At the r2SCAN+rVV10 level, the band of the rock of CH3 bonded to N (mixed with the rock of CH3 bonded to C; rock of CH2 bonded to C and N; the higher in wavenumber of 2 such; 5 modes per cell) at the reacting site after the step Hf(NEtMe)4 → Hf(NEtMe)3* + NEtMe* on bare α-quartz SiO2(0001), closed by siloxane bridges (simulation cell of 1.4 nm²) (remark: such values missed their lab check in r2SCAN+rVV10; the product may have lower forms) shows an intensity-weighted harmonic frequency ΣI_iω_i/ΣI_i of 1220 cm^-1 and a harmonic frequency ω of the deuterated analog (D for H) of 1102 cm^-1. According to r²SCAN, Cd substituting for Ta at the unstable stacking fault for 1/2[1-11] slip on (110) in Ta [Im-3m, No. 229] (remark: not checked against measurements) has a segregation energy at the site closest to the fault plane (negative = bound) of 0.018 eV and a change in fault energy per 1% of sites, estimated for a dilute random solid solution of 8.1 mJ/m².